At the r²SCAN+rVV10 level, (2,4-dimethylpentadienyl)(ethylcyclopentadienyl)ruthenium adsorbed on amorphous SiO2 with 4.1 Si-CH3 per nm² (0.69 intact molecules per nm²) (remark: one small patch, and a learned potential made the glass) shows a sum of the net atomic Bader charges over the adsorbate of 0.02 e and a vacuum-level change caused by the adsorbate of -0.06 eV.